Relaxed structures from a DFT study of these cases:
- a C dangling bond (backed by three Si) with added O near the interface of SiO2 on the polar faces of 4H-SiC
- a C dangling bond (backed by three Si) near the interface of SiO2 on the polar faces of 4H-SiC

They can include metastable forms and reference structures, such as a clean host or a free molecule. Learned potentials proposed many of the starting structures, and made any amorphous part.

A periodic cell (C91H7O64Si120, charge +1), relaxed in r2SCAN:
282
Lattice="11.0972 0 0 -0.4268 11.089 0 -0.8096 0.6209 25.9901" pbc="T T T"
O 10.741 8.695 0.15
C 4.074 4.626 0.497
C 4.928 1.637 0.631
C 3.227 7.591 0.612
C 10.82 0.183 0.733
C 7.946 1.059 0.722
C 1.893 2.356 0.743
C 1.015 5.234 0.696
C 6.179 6.86 0.679
C 8.183 9.068 0.669
C 2.302 10.55 0.743
C 10.004 3.08 0.769
C 7.036 3.898 0.763
C 9.2 6.089 0.804
C 5.268 9.821 0.771
C 0.451 8.041 0.902
Si 3.629 2.892 1.225
Si 2.782 5.826 1.168
Si 6.586 2.188 1.337
Si 5.744 5.131 1.284
Si 7.859 7.335 1.338
Si 4.917 8.078 1.327
Si 9.789 9.668 1.312
Si 6.973 10.356 1.264
Si 1.448 0.651 1.373
Si 0.612 3.534 1.377
Si 8.73 4.327 1.388
Si 2.074 8.825 1.392
Si 4.023 11.057 1.353
Si 9.606 1.417 1.487
Si -0.206 6.404 1.502
C 2.76 5.83 3.117
C 1.47 0.658 3.245
C 6.595 2.151 3.223
C 3.623 2.891 3.152
C 5.735 5.108 3.183
C 7.883 7.316 3.215
C 4.893 8.066 3.208
C 10.023 9.489 3.166
C 7.029 10.313 3.178
C 4.036 11.033 3.232
C 9.602 1.388 3.317
C 0.624 3.593 3.252
C 8.739 4.352 3.257
C -0.203 6.537 3.321
C 1.936 8.789 3.252
Si 5.312 3.384 3.839
Si 2.348 4.112 3.822
Si 4.461 6.333 3.823
Si 6.601 8.567 3.834
Si 6.171 0.433 3.861
Si 3.188 1.174 3.855
Si 0.213 1.883 3.918
Si 8.294 2.629 3.891
Si 10.446 4.807 3.915
Si 7.441 5.59 3.852
Si 1.521 7.049 3.867
Si 9.585 7.785 3.867
Si 3.639 9.306 3.882
Si 0.634 10.019 3.857
Si 8.724 10.751 3.874
C 6.175 0.413 5.747
C 5.317 3.376 5.736
C 2.348 4.118 5.728
C 7.448 5.591 5.738
C 4.46 6.337 5.722
C 1.504 7.064 5.748
C 9.594 7.803 5.746
C 6.598 8.559 5.727
C 0.625 10.018 5.749
C 3.188 1.166 5.752
C 0.206 1.888 5.785
C 8.3 2.625 5.764
C 10.447 4.835 5.777
C 3.619 9.299 5.762
C 8.736 10.742 5.751
Si 1.486 0.66 6.4
Si 9.585 1.388 6.382
Si 6.589 2.134 6.381
Si 3.618 2.886 6.388
Si 0.648 3.617 6.389
Si 8.729 4.353 6.38
Si 5.735 5.105 6.363
Si 2.772 5.834 6.388
Si -0.21 6.57 6.373
Si 7.872 7.322 6.36
Si 4.894 8.059 6.377
Si 1.915 8.791 6.39
Si 10.019 9.522 6.393
Si 7.022 10.271 6.39
Si 4.044 11.024 6.396
C 9.581 1.385 8.25
C 8.734 4.353 8.248
C 5.732 5.108 8.241
C -0.208 6.578 8.242
C 7.87 7.329 8.231
C 1.484 0.663 8.284
C 6.586 2.124 8.258
C 3.619 2.881 8.282
C 0.65 3.622 8.259
C 2.765 5.837 8.279
C 4.894 8.06 8.264
C 1.912 8.794 8.273
C 10.017 9.531 8.271
C 7.022 10.277 8.277
C 4.04 11.018 8.285
Si 6.996 3.854 8.845
Si 9.167 6.11 8.832
Si 7.879 0.914 8.918
Si 4.888 1.649 8.945
Si 1.916 2.396 8.929
Si 10.043 3.101 8.854
Si 4.039 4.604 8.924
Si 1.058 5.342 8.916
Si 6.171 6.827 8.893
Si 3.194 7.562 8.92
Si 0.203 8.297 8.904
Si 8.303 9.042 8.905
Si 5.316 9.781 8.924
Si 2.337 10.519 8.919
Si -0.659 11.261 8.909
C 10.054 3.092 10.712
C 6.988 3.846 10.691
C 9.165 6.117 10.678
C 7.882 0.92 10.825
C 1.911 2.406 10.83
C 4.042 4.607 10.826
C 1.054 5.341 10.821
C 6.171 6.827 10.787
C 3.197 7.566 10.822
C 0.197 8.293 10.791
C 8.3 9.043 10.796
C 5.314 9.782 10.825
C 2.331 10.522 10.803
C -0.664 11.271 10.797
C 4.884 1.649 10.869
Si 8.736 4.352 11.112
Si 1.475 0.672 11.416
Si 5.775 5.091 11.4
Si -0.255 6.559 11.407
Si 7.886 7.298 11.399
Si 1.9 8.797 11.426
Si 10.017 9.541 11.404
Si 7.024 10.277 11.448
Si 9.59 1.423 11.46
Si 6.609 2.162 11.46
Si 3.604 2.899 11.508
Si 0.607 3.619 11.463
Si 2.768 5.842 11.463
Si 4.906 8.058 11.471
Si 4.025 10.996 11.485
C 8.742 4.338 12.835
C 1.478 0.676 13.27
C 5.818 5.08 13.278
C -0.283 6.534 13.307
C 7.903 7.27 13.294
C 1.88 8.795 13.298
C 10.018 9.557 13.272
C 7.023 10.278 13.334
C 9.586 1.451 13.434
C 6.622 2.175 13.39
C 0.567 3.625 13.413
C 2.785 5.857 13.366
C 4.921 8.054 13.411
C 4.021 10.978 13.403
C 3.585 2.919 13.467
Si 7.639 5.437 13.811
Si 8.358 2.878 13.893
Si 10.198 4.792 13.863
Si 4.556 6.298 13.934
Si 1.423 7.072 13.907
Si 9.598 7.815 13.862
Si 0.619 10.044 13.894
Si 8.731 10.777 13.94
Si 6.17 0.426 13.972
Si 3.165 1.145 13.969
Si 0.227 1.873 13.999
Si 5.35 3.411 13.973
Si 6.664 8.526 13.976
Si 3.558 9.215 14.04
Si 2.248 4.194 14.052
C 8.722 4.406 15.16
H 1.262 7.148 15.353
O 9.539 7.951 15.493
O 0.67 10.213 15.54
O 6.051 0.431 15.586
O 2.958 1.026 15.6
O 5.512 3.624 15.604
O 4.789 6.163 15.563
O 6.989 8.568 15.608
O 8.736 10.525 15.572
O 0.428 1.663 15.659
O 1.99 4.48 15.668
O 3.325 8.941 15.656
Si 8.488 9.015 16.145
Si 1.53 0.548 16.227
H 8.702 4.448 16.246
Si 5.183 4.913 16.532
Si 6.212 0.755 17.147
H 10.4 1.755 17.109
Si 2.394 5.131 17.107
O 2.44 6.747 17.102
Si 3.074 8.245 17.117
O 7.442 1.791 17.307
O 3.875 4.564 17.418
O 4.877 1.472 17.741
O 6.271 5.286 17.662
O 8.753 8.972 17.714
O 4.536 8.181 17.791
O 1.213 11.512 17.828
O 6.067 10.416 17.875
O 10.007 1.534 17.964
O 2.079 9.107 18.063
O 1.492 4.583 18.335
Si 8.594 2.162 18.378
O 8.715 3.784 18.514
Si 5.571 9.072 18.64
O 8.946 6.492 18.697
Si 8.386 7.996 18.945
Si 1.463 10.327 18.932
Si 4.551 2.227 19.142
O 6.774 8.075 19.054
O 2.988 2.608 19.293
Si 5.878 5.048 19.258
O 5.485 3.492 19.423
Si 8.695 5.087 19.479
O 0.051 10.018 19.646
Si 1.875 3.708 19.659
H 4.826 5.943 19.73
O 8.136 1.465 19.77
O 4.84 9.553 19.987
O 7.224 5.242 20.14
O 0.524 3 20.21
O 2.486 10.678 20.16
O 4.966 1.164 20.281
O 9.042 8.588 20.288
O 9.795 4.88 20.641
Si 4.037 10.771 20.652
Si 10.079 9.705 20.814
O 2.42 4.667 20.884
Si 8.651 1.177 21.265
Si -0.529 3.612 21.292
O 9.239 10.999 21.306
O 9.504 2.486 21.726
O 1.054 6.732 21.764
O -0.239 9.057 22.088
O 7.332 0.93 22.204
Si 1.636 5.269 22.172
O 4.468 10.687 22.215
O 0.39 4.245 22.5
Si 0.186 7.666 22.759
Si 5.584 11.54 23.032
O 9.964 6.813 23.202
O 2.517 5.54 23.513
O 5.216 1.606 23.808
O 8.805 4.488 24.09
O 1.116 7.926 24.08
O 4.078 3.708 24.213
O 3.944 8.184 24.248
O 9.785 2.094 24.301
O 5.084 5.989 24.302
O 6.691 8.255 24.265
O 2.379 10.112 24.329
O 8.614 10.493 24.281
O 6.066 10.647 24.285
O -0.02 11.264 24.314
O 2.613 1.578 24.365
Si 9.596 5.883 24.455
Si 3.673 5.187 24.59
Si 4.065 2.211 24.73
Si 2.45 8.555 24.743
Si 5.332 7.515 24.794
Si 7.265 9.717 24.789
Si 9.611 11.673 24.84
Si 1.482 11.314 24.879
Si 8.787 3.148 25.027
O 7.452 2.141 25.315
O -0.085 5.641 25.274
O 8.578 6.773 25.362
H 0.996 2.995 25.639
H 6.258 4.508 25.658
H 4.441 10.452 25.668

A periodic cell (C91H7O64Si120, charge +1), relaxed in r2SCAN:
282
Lattice="11.0972 0 0 -0.4268 11.089 0 -0.8096 0.6209 25.9901" pbc="T T T"
C 4.052 4.649 0.488
C 4.937 1.645 0.637
C 3.185 7.641 0.599
C 10.873 0.083 0.738
C 7.965 1.049 0.717
C 1.879 2.405 0.742
C 0.962 5.34 0.701
C 6.159 6.868 0.685
C 0.304 8.202 0.666
C 8.282 9.017 0.676
C 2.332 10.592 0.725
C 10.007 3.056 0.774
C 7.022 3.89 0.768
C 9.147 6.044 0.795
C 5.307 9.823 0.766
Si 3.628 2.912 1.222
Si 2.759 5.878 1.162
Si 6.59 2.181 1.345
Si 5.73 5.136 1.283
Si 7.837 7.315 1.349
Si 4.887 8.094 1.321
Si 7.024 10.339 1.257
Si 4.045 11.063 1.349
Si 1.471 0.676 1.371
Si 0.589 3.586 1.382
Si 8.713 4.303 1.4
Si 1.975 8.873 1.353
Si 9.873 9.573 1.421
Si 9.627 1.373 1.488
Si 10.789 6.548 1.481
C 3.619 2.904 3.15
C 2.748 5.852 3.112
C 1.471 0.675 3.245
C 6.595 2.153 3.228
C 5.725 5.115 3.184
C 7.874 7.319 3.226
C 4.88 8.076 3.204
C 1.911 8.813 3.225
C 10.015 9.504 3.25
C 7.038 10.313 3.176
C 4.036 11.04 3.228
C 9.606 1.387 3.318
C 0.616 3.619 3.251
C 8.731 4.354 3.264
C -0.232 6.575 3.302
Si 5.308 3.391 3.84
Si 2.343 4.132 3.817
Si 4.449 6.345 3.821
Si 1.502 7.075 3.849
Si 6.588 8.571 3.836
Si 6.169 0.434 3.86
Si 3.19 1.186 3.853
Si 0.214 1.9 3.918
Si 8.293 2.632 3.895
Si 10.437 4.835 3.905
Si 7.43 5.593 3.858
Si 9.566 7.795 3.907
Si 3.618 9.313 3.869
Si 0.637 10.037 3.882
Si 8.714 10.764 3.901
C 6.172 0.417 5.747
C 5.314 3.382 5.737
C 2.343 4.128 5.725
C 7.441 5.597 5.743
C 4.453 6.345 5.721
C 1.492 7.077 5.739
C 6.59 8.566 5.73
C 3.186 1.175 5.751
C 0.203 1.9 5.786
C 8.298 2.63 5.767
C 10.442 4.85 5.771
C 9.582 7.81 5.773
C 3.61 9.306 5.755
C 0.622 10.032 5.766
C 8.728 10.753 5.771
Si 1.484 0.672 6.407
Si 9.582 1.399 6.391
Si 6.585 2.138 6.382
Si 3.614 2.895 6.388
Si 0.643 3.63 6.387
Si 8.725 4.361 6.381
Si 5.728 5.112 6.365
Si 2.763 5.846 6.384
Si -0.215 6.579 6.38
Si 7.861 7.328 6.372
Si 4.884 8.067 6.376
Si 1.91 8.8 6.393
Si 10.014 9.533 6.407
Si 7.014 10.277 6.399
Si 4.038 11.028 6.394
C 8.731 4.359 8.25
C 5.726 5.113 8.243
C -0.212 6.584 8.248
C 7.862 7.334 8.24
C 1.48 0.672 8.289
C 9.579 1.392 8.257
C 6.582 2.128 8.259
C 3.614 2.888 8.283
C 0.645 3.63 8.259
C 2.759 5.844 8.277
C 4.888 8.066 8.265
C 1.908 8.799 8.277
C 10.013 9.538 8.282
C 7.017 10.281 8.284
C 4.036 11.023 8.285
Si 6.992 3.86 8.846
Si 9.163 6.115 8.836
Si 7.875 0.92 8.923
Si 4.883 1.654 8.946
Si 1.911 2.403 8.931
Si 10.04 3.108 8.858
Si 4.034 4.61 8.924
Si 1.054 5.348 8.919
Si 6.164 6.832 8.898
Si 3.189 7.567 8.923
Si 0.199 8.303 8.91
Si 8.297 9.047 8.912
Si 5.309 9.785 8.928
Si 2.333 10.525 8.922
Si -0.662 11.268 8.917
C 10.051 3.095 10.716
C 6.984 3.849 10.694
C 9.162 6.12 10.681
C 7.879 0.923 10.829
C 1.908 2.41 10.833
C 4.038 4.61 10.827
C 1.052 5.344 10.824
C 6.166 6.83 10.79
C 3.193 7.569 10.825
C 0.194 8.296 10.796
C 8.296 9.046 10.802
C 5.31 9.784 10.828
C 2.327 10.525 10.806
C -0.668 11.275 10.804
C 4.88 1.651 10.87
Si 8.732 4.355 11.116
Si 1.473 0.676 11.42
Si 5.771 5.093 11.403
Si -0.257 6.562 11.411
Si 7.882 7.3 11.402
Si 1.897 8.8 11.43
Si 10.014 9.544 11.41
Si 9.587 1.426 11.466
Si 6.606 2.164 11.463
Si 3.601 2.902 11.51
Si 0.604 3.622 11.467
Si 2.764 5.845 11.466
Si 4.902 8.061 11.475
Si 7.021 10.28 11.452
Si 4.022 10.998 11.488
C 8.739 4.337 12.839
C 1.477 0.677 13.274
C 5.815 5.079 13.281
C -0.285 6.533 13.31
C 7.901 7.27 13.296
C 1.878 8.796 13.302
C 10.016 9.558 13.277
C 7.021 10.278 13.338
C 9.584 1.451 13.441
C 6.619 2.174 13.393
C 0.564 3.625 13.416
C 2.783 5.858 13.369
C 4.919 8.053 13.415
C 4.019 10.979 13.406
C 3.583 2.92 13.468
Si 7.636 5.437 13.815
Si 8.355 2.878 13.898
Si 10.195 4.792 13.867
Si 4.553 6.297 13.938
Si 1.421 7.072 13.911
Si 9.596 7.815 13.865
Si 0.618 10.044 13.899
Si 8.729 10.776 13.947
Si 6.168 0.424 13.975
Si 3.164 1.146 13.973
Si 0.226 1.873 14.005
Si 5.347 3.411 13.976
Si 6.662 8.525 13.979
Si 3.556 9.214 14.045
Si 2.246 4.194 14.053
C 8.719 4.407 15.164
H 1.26 7.148 15.357
O 9.538 7.947 15.495
O 0.672 10.213 15.544
O 6.051 0.42 15.589
O 2.96 1.027 15.603
O 5.508 3.62 15.607
O 4.788 6.159 15.567
O 6.988 8.562 15.611
O 8.733 10.518 15.579
O 0.432 1.661 15.664
O 1.989 4.476 15.667
O 3.328 8.933 15.66
Si 1.534 0.546 16.233
Si 8.486 9.007 16.151
H 8.699 4.447 16.25
Si 5.18 4.908 16.536
H 10.398 1.744 17.101
Si 2.391 5.123 17.108
O 2.436 6.739 17.107
Si 3.08 8.233 17.121
Si 6.218 0.731 17.152
O 7.441 1.773 17.313
O 3.872 4.558 17.42
O 6.269 5.274 17.667
O 8.753 8.95 17.718
O 4.88 1.431 17.755
O 4.543 8.162 17.793
O 1.224 11.503 17.833
O 6.083 10.389 17.871
O 10.008 1.513 17.956
O 2.093 9.1 18.068
O 1.486 4.561 18.327
Si 8.598 2.139 18.381
O 8.716 3.76 18.518
Si 5.578 9.052 18.642
O 8.945 6.465 18.705
Si 8.39 7.971 18.95
Si 1.474 10.318 18.938
Si 4.548 2.199 19.148
O 6.778 8.054 19.063
O 2.981 2.573 19.269
Si 5.873 5.027 19.262
O 5.476 3.471 19.416
Si 8.692 5.06 19.487
Si 1.869 3.672 19.642
O 0.055 10.005 19.636
H 4.824 5.923 19.738
O 8.149 1.435 19.772
O 4.846 9.544 19.984
O 7.22 5.214 20.145
O 0.513 2.971 20.191
O 2.492 10.658 20.175
O 4.959 1.154 20.305
O 9.055 8.561 20.288
O 9.786 4.844 20.653
Si 4.045 10.752 20.668
Si -1.001 9.677 20.81
O 2.43 4.613 20.869
Si 8.663 1.142 21.267
Si -0.529 3.575 21.29
O 9.25 10.965 21.309
O 9.514 2.447 21.738
O 1.029 6.658 21.713
O -0.203 9.026 22.068
O 7.347 0.9 22.208
Si 1.639 5.217 22.15
O 4.5 10.652 22.226
O 0.401 4.19 22.496
Si 0.218 7.628 22.726
Si 5.61 11.509 23.048
O 9.974 6.81 23.194
O 2.527 5.469 23.487
O 5.231 1.569 23.821
O 1.255 7.85 23.959
O 8.846 4.47 24.079
O 4.173 3.72 24.241
O 9.767 2.066 24.333
O 5.071 6.02 24.293
O 3.98 8.25 24.267
O 6.711 8.248 24.268
O 2.365 10.133 24.301
O 8.668 10.455 24.284
O 6.128 10.643 24.31
O 0.011 11.344 24.27
O 2.64 1.617 24.355
Si 9.565 5.904 24.446
Si 3.682 5.186 24.581
Si 4.099 2.218 24.736
Si 2.462 8.579 24.72
Si 5.339 7.534 24.8
Si 7.32 9.689 24.794
Si 9.64 11.647 24.839
Si 1.5 11.351 24.858
Si 8.783 3.144 25.029
O 7.432 2.16 25.317
O -0.114 5.759 25.298
O 8.469 6.694 25.348
O -0.671 8.889 25.411
H 0.989 3.033 25.637
H 6.25 4.499 25.664
H 4.468 10.453 25.664

A periodic cell (C91H7O64Si120, charge +2, net moment 1 μB), relaxed in r2SCAN:
282
Lattice="11.0972 0 0 -0.4268 11.089 0 -0.8096 0.6209 25.9901" pbc="T T T"
C 4.062 4.644 0.488
C 4.934 1.642 0.636
C 3.169 7.631 0.593
C 10.859 0.115 0.741
C 7.962 1.054 0.717
C 1.887 2.391 0.744
C 0.979 5.311 0.705
C 6.163 6.871 0.684
C 0.17 8.26 0.709
C 8.277 9.037 0.679
C 2.313 10.572 0.731
C 10.013 3.064 0.775
C 7.035 3.901 0.764
C 9.18 6.08 0.784
C 5.301 9.824 0.767
Si 3.63 2.908 1.218
Si 2.767 5.859 1.157
Si 6.593 2.185 1.336
Si 5.737 5.139 1.278
Si 7.846 7.335 1.341
Si 4.887 8.093 1.315
Si 7.025 10.34 1.252
Si 4.04 11.058 1.347
Si 1.461 0.673 1.369
Si 0.604 3.573 1.377
Si 8.732 4.312 1.389
Si 1.985 8.851 1.353
Si 9.913 9.567 1.401
Si 9.627 1.379 1.483
Si -0.245 6.497 1.486
C 2.751 5.848 3.112
C 1.469 0.674 3.247
C 6.594 2.157 3.224
C 3.62 2.904 3.15
C 5.728 5.117 3.182
C 7.876 7.324 3.221
C 4.876 8.076 3.201
C 1.896 8.806 3.216
C 7.033 10.318 3.176
C 4.032 11.04 3.227
C 9.603 1.393 3.319
C 0.619 3.615 3.253
C 8.735 4.362 3.257
C -0.223 6.576 3.301
C 10.004 9.52 3.252
Si 3.186 1.187 3.848
Si 5.308 3.393 3.833
Si 2.344 4.129 3.815
Si 7.432 5.599 3.848
Si 4.451 6.344 3.815
Si 6.589 8.577 3.827
Si 6.169 0.436 3.852
Si 0.21 1.899 3.915
Si 8.294 2.636 3.885
Si 10.44 4.831 3.901
Si 1.506 7.069 3.851
Si 9.569 7.807 3.892
Si 3.616 9.315 3.858
Si 0.621 10.04 3.876
Si 8.715 10.764 3.896
C 6.169 0.42 5.744
C 5.313 3.384 5.735
C 2.343 4.129 5.727
C 7.441 5.599 5.739
C 4.453 6.346 5.719
C 1.494 7.077 5.74
C 6.589 8.569 5.726
C 3.605 9.306 5.749
C 3.184 1.176 5.751
C 0.201 1.901 5.788
C 8.296 2.634 5.764
C 10.442 4.851 5.771
C 9.584 7.811 5.766
C 0.622 10.032 5.766
C 8.724 10.758 5.772
Si 1.483 0.673 6.401
Si 9.579 1.401 6.385
Si 6.584 2.14 6.374
Si 3.614 2.895 6.383
Si 0.642 3.63 6.382
Si 8.724 4.363 6.372
Si 5.729 5.113 6.357
Si 2.765 5.846 6.38
Si -0.216 6.582 6.372
Si 7.862 7.33 6.362
Si 4.884 8.068 6.366
Si 1.908 8.801 6.387
Si 10.011 9.536 6.398
Si 7.013 10.28 6.392
Si 4.036 11.03 6.386
C 8.729 4.361 8.249
C 5.725 5.115 8.241
C -0.212 6.586 8.246
C 7.861 7.336 8.236
C 1.479 0.674 8.289
C 9.576 1.395 8.258
C 6.58 2.129 8.257
C 3.613 2.889 8.282
C 0.644 3.632 8.261
C 2.759 5.845 8.277
C 4.886 8.068 8.261
C 1.907 8.8 8.276
C 10.011 9.54 8.28
C 7.014 10.283 8.283
C 4.034 11.024 8.282
Si 6.991 3.859 8.84
Si 9.163 6.118 8.83
Si 7.874 0.919 8.92
Si 4.883 1.653 8.942
Si 1.912 2.402 8.93
Si 10.038 3.11 8.857
Si 4.034 4.61 8.921
Si 1.055 5.349 8.916
Si 6.164 6.833 8.891
Si 3.19 7.568 8.919
Si 0.2 8.304 8.906
Si 8.298 9.048 8.907
Si 5.309 9.785 8.924
Si 2.333 10.525 8.918
Si -0.662 11.269 8.914
C 10.051 3.095 10.722
C 6.981 3.85 10.691
C 9.161 6.123 10.678
C 7.877 0.924 10.829
C 1.907 2.413 10.833
C 4.037 4.612 10.826
C 1.051 5.346 10.824
C 6.164 6.833 10.786
C 3.192 7.571 10.824
C 0.192 8.298 10.794
C 8.295 9.048 10.799
C 5.308 9.786 10.827
C 2.326 10.526 10.804
C -0.67 11.278 10.803
C 4.878 1.653 10.87
Si 8.72 4.366 11.113
Si 1.469 0.681 11.423
Si 5.765 5.099 11.402
Si -0.262 6.566 11.413
Si 7.876 7.306 11.402
Si 1.893 8.804 11.433
Si 10.009 9.548 11.412
Si 9.581 1.428 11.474
Si 6.602 2.167 11.466
Si 3.598 2.907 11.515
Si 0.601 3.628 11.475
Si 2.761 5.85 11.47
Si 4.898 8.065 11.478
Si 7.016 10.283 11.455
Si 4.018 11.002 11.492
C 8.75 4.326 12.837
C 1.478 0.676 13.274
C 5.821 5.076 13.277
C -0.284 6.532 13.31
C 7.904 7.265 13.293
C 1.879 8.795 13.302
C 10.018 9.556 13.277
C 7.022 10.275 13.337
C 9.586 1.447 13.444
C 6.621 2.173 13.394
C 0.568 3.624 13.418
C 2.786 5.858 13.371
C 4.922 8.052 13.413
C 4.019 10.976 13.407
C 3.585 2.92 13.471
Si 7.635 5.438 13.82
Si 8.352 2.877 13.908
Si 10.196 4.794 13.875
Si 4.554 6.298 13.946
Si 1.42 7.075 13.919
Si 9.595 7.816 13.871
Si 0.617 10.047 13.906
Si 6.166 0.424 13.985
Si 3.163 1.147 13.981
Si 0.227 1.874 14.016
Si 5.347 3.412 13.985
Si 6.661 8.526 13.986
Si 8.727 10.774 13.957
Si 2.245 4.197 14.065
Si 3.554 9.214 14.055
C 8.714 4.412 15.164
H 1.255 7.149 15.364
O 9.537 7.945 15.497
O 0.669 10.216 15.546
O 6.051 0.417 15.592
O 2.959 1.024 15.606
O 5.516 3.625 15.609
O 4.797 6.158 15.566
O 6.989 8.558 15.611
O 8.732 10.513 15.583
O 0.436 1.664 15.667
O 1.979 4.481 15.67
O 3.325 8.928 15.661
Si 1.534 0.546 16.246
H 8.69 4.455 16.25
Si 8.485 9.003 16.163
Si 5.182 4.909 16.547
H 10.412 1.769 17.131
Si 2.386 5.123 17.119
O 2.434 6.739 17.102
Si 3.078 8.233 17.131
Si 6.224 0.726 17.161
O 7.451 1.764 17.306
O 3.868 4.555 17.413
O 6.269 5.277 17.673
O 8.753 8.946 17.726
O 4.885 1.43 17.754
O 4.544 8.16 17.791
O 1.223 11.503 17.839
O 6.087 10.38 17.867
O 10.01 1.507 17.969
O 2.088 9.102 18.067
O 1.484 4.558 18.332
Si 8.598 2.137 18.387
O 8.714 3.759 18.508
Si 5.579 9.047 18.648
O 8.945 6.46 18.701
Si 1.469 10.315 18.947
Si 8.389 7.964 18.959
Si 4.55 2.196 19.15
O 6.777 8.047 19.064
O 2.982 2.569 19.26
Si 5.878 5.025 19.273
O 5.478 3.468 19.413
Si 8.698 5.055 19.485
Si 1.871 3.663 19.647
O 0.046 10.004 19.632
H 4.827 5.919 19.747
O 8.138 1.436 19.774
O 4.84 9.541 19.982
O 7.227 5.208 20.149
O 0.518 2.96 20.195
O 2.487 10.653 20.18
O 4.957 1.149 20.304
O 9.054 8.554 20.295
O 9.796 4.838 20.644
Si 4.041 10.749 20.671
Si 10.09 9.677 20.811
O 2.438 4.603 20.871
Si 8.656 1.142 21.27
Si -0.525 3.57 21.29
O 9.242 10.963 21.307
O 9.511 2.447 21.736
O 1.042 6.656 21.701
Si 1.644 5.214 22.148
O -0.199 9.028 22.063
O 7.341 0.9 22.211
O 4.494 10.647 22.227
O 0.403 4.192 22.494
Si 0.23 7.627 22.711
Si 5.603 11.507 23.049
O 9.992 6.806 23.189
O 2.531 5.474 23.485
O 5.219 1.565 23.82
O 1.259 7.856 23.949
O 8.827 4.49 24.096
O 4.167 3.716 24.239
O 9.784 2.084 24.326
O 5.077 6.018 24.294
O 3.985 8.249 24.267
O 6.718 8.248 24.275
O 2.37 10.133 24.309
O 8.659 10.467 24.29
O 6.115 10.64 24.312
O -0.003 11.297 24.297
O 2.623 1.615 24.364
Si 9.598 5.9 24.443
Si 3.685 5.185 24.576
Si 4.089 2.215 24.733
Si 2.467 8.576 24.711
Si 5.345 7.533 24.797
Si 7.313 9.698 24.801
Si 9.628 11.662 24.847
Si 1.494 11.344 24.863
Si 8.789 3.15 25.029
O 7.445 2.156 25.314
O -0.092 5.703 25.289
O 8.534 6.75 25.354
O -0.695 8.799 25.438
H 0.992 3.023 25.638
H 6.258 4.509 25.659
H 4.463 10.456 25.664
